DFT results

We ran hybrid DFT (HSE06) on the (11-20) trigonal NiIr2Ru3 surface (#156) (6.7 Å film) and found that its workfunction is 4.62 eV.
We ran PBEsol+DMFT on Al-site Tl (TlAl) in G-phase Al12Mn (8.33% Tl) and found that its largest long-lived d-shell local moment in the paramagnetic state is 0.322 Bohr magnetons and its largest equal-time local magnetic moment of any d shell is 2.000 Bohr magnetons.
We ran SevenNet-0 (machine-learned potential) on a neutral Ni-site vacancy (VNi) in orthorhombic GaZnNi (#47) (36-atom cell, from the pure elements) and found that its E_f is 0.94 eV.
When the (111) surface of Ag3ZnIn8 (Pm-3m) (3.8 Å film) is calculated with r2SCAN+D4, the workfunction is 4.08 eV.
We ran DFT (r2SCAN) on Si-site Bi (BiSi) (site 1 of 4) in monoclinic TiSi2C3 (#8) (1 in 16) and found that its calculated width of the largest electronic gap close to EF is 1.685 eV and its calculated HOMO-LUMO gap is 0.000 eV.
When monoclinic CrAgSrTe3 (#11) is calculated with PBEsol+U, the magnetic moment is 0.50 Bohr magnetons per atom.
We ran DFT (r2SCAN) on cubic Al7Au (#225) (remark: doubtful) and found that its DOS near EF (about ±0.4 eV) is 0.335 states/eV per atom.
When Tl-site Cd (CdTl) in rhombohedral TlRbI2 (#160) (1 in 7) is calculated with DFT (LDA) (remark: doubtful: it includes the strain energy of another functional's geometry), the substitution energy E_sub is 1.55 eV.
When the (010) monoclinic SiC surface (#8) (7.4 Å film) is calculated with DFT (r2SCAN) (remark: doubtful: it includes the strain energy of another functional's geometry), the surface formation energy is 1.23 J m⁻². When SiC (hexagonal, P63mc) is measured, the mean surface energy is 3 J/m².
When the (010) monoclinic Bi3SbTe2 surface (#15) (7.0 Å film) is calculated with DFT-PBEsol, the surface formation energy is 0.41 J m⁻².
When S-site N (N(S)) (next to 1 Hf and 2 V) in a sheet of VHf2S4Te2 (1 in 12) is calculated with HISS (remark: doubtful: this k-mesh is coarse for a metal), the workfunction is 5.86 eV.
When the (101) tetragonal K2SCl4Br2 surface (#87) (5.7 Å film) is calculated with PBEsol+D3(BJ) (remark: doubtful: it includes the strain energy of another functional's geometry), the surface formation energy is 0.25 J m⁻².